First-principles data

formula  space group  system  theory  remark  result
Sc3PtNi2  P4/mmm  -  MACE-MPA-0 (machine-learned potential)  -  bulk modulus B0 115 GPa
α-AgVO3  C2/c  (001) surface, 5.3 Å film  r2SCAN  -  calculated VBM–CBM gap 2.18 eV
(010) GaAlNSb surface  Cc  7.5-Å-thick slab  optB88-vdW  -  VBM depth below vacuum 4.59 eV
Fe2ZnAl  I4/mmm  mercury atom occupying a zinc lattice site (Hg_Zn), sublattice concentration 1/9  vdW-DF  -  N(E) within ~0.4 eV of EF 0.717 states/eV per atom; spin polarization near EF -56.49 %; net spin magnetic moment per cell 36.85 Bohr magnetons; max. atomic spin moment ms 2.160 Bohr magnetons
CsYZnTe3  Cmcm  -  r2SCAN  -  calculated maximum bandgap in the neighbourhood of the Fermi energy 1.808 eV; calculated ε(lowest unoccupied) − ε(highest occupied) 1.808 eV
Se  Pm-3m  -  LDA  -  N(E) within ~0.4 eV of EF 0.498 states/eV per atom
Mg3Ru2Ga3  P-62m  cobalt atom occupying a ruthenium lattice site (Co_Ru), sublattice concentration 1/6  mBEEF  -  N(E) within ~0.4 eV of EF 0.474 states/eV per atom
(110) WAs surface  I41md  3.5-Å-thick slab  r2SCAN  -  E_vac − EF 4.54 eV
RuPdGaAl  F-43m  tin atom occupying a gallium lattice site (Sn_Ga), sublattice concentration 1/8  HISS  -  N(E) within ~0.4 eV of EF 0.312 states/eV per atom
Li3UO4  I4/mmm  (100) surface, 4.4 Å film  PBEsol+U  -  max. atomic spin moment ms 0.815 Bohr magnetons
(100) ZnInNO surface  Pca21  14.7-Å-thick slab  SOGGA  -  conduction band minimum below the vacuum level 4.94 eV
WPd6In  P4/mmm  neutral vacant tungsten site (Va_W), 32-atom supercell, referenced to the pure elements  r2SCAN  -  defect formation energy -0.52 eV
VWCr2  P4/mmm  hafnium atom occupying a tungsten lattice site (Hf_W), sublattice concentration 1/8  PBEsol  -  substitutional energy 0.82 eV
(110) NH4At surface  P-43m  6.2-Å-thick slab  r2SCAN  -  VBM depth below vacuum 5.23 eV
Ca4Mg3  R-3  -  MEAM (force field)  -  bulk modulus B0 29 GPa
(010) TaMn2B4 surface  Immm  6.2-Å-thick slab  vdW-DF2  -  magnetization M 0.48 Bohr magnetons per atom
CoCuSnBi  P3m1  neutral vacant copper site (Va_Cu), 36-atom host supercell  PBEsol  -  N(E) within ~0.4 eV of EF 0.668 states/eV per atom
Pt2NiCu9  Cmmm  -  optB86b-vdW  -  N(E) within ~0.4 eV of EF 0.582 states/eV per atom
(0001) Ni2AuSn2Sb2 surface  R-3m  8.8-Å-thick slab  PBEsol+DMFT  -  highest long-lived on-site d-electron moment in the paramagnetic (PM) phase 0.102 Bohr magnetons; largest instantaneous d-shell magnetic moment 0.976 Bohr magnetons; quasiparticle mass enhancement 1.207
Y4AuAl3  P4/mmm  neutral vacant yttrium site (Va_Y) (14-fold site), 32-atom supercell, referenced to the pure elements  PBEsol  -  defect formation energy 1.61 eV
CoAl3  P42/mnm  neutral vacant aluminum site (Va_Al) (2-fold site), Al-rich environment, 32 atoms per supercell  PBEsol  -  defect formation energy 1.47 eV
In2Ga5Sb7  P1  sulfur atom occupying an antimony lattice site (S_Sb) (site 5 of 7), sublattice concentration 1/14  AM05  doubtful: it includes the strain energy of another functional's geometry  substitutional energy 0.00 eV
La9In3C2  P-3m1  neutral In interstitial, 28-atom cell  PBEsol  -  N(E) within ~0.4 eV of EF 0.823 states/eV per atom
Y2NiIn  P4/mmm  (110) surface, 4.8 Å film  LDA  -  N(E) within ~0.2 eV of EF 0.863 states/eV per atom